First-principles data

A neutral N-on-C antisite in HfZr3CN3 (Pmmm) (32-atom cell, from the pure elements) was studied in DFT (PBEsol), where its formation energy equals -1.78 eV.

The (110) face of C1b NiMnSb (8.2 Å film) was studied in DFT-LDA (remark: doubtful: it includes the strain energy of another functional's geometry), where its surface energy equals 1.73 J/m².